formula & symmetry & functional & theoretical band gap [eV] \\
\hline
CoPt3Al2 & Cm & PBEsol+DMFT & 0.00 \\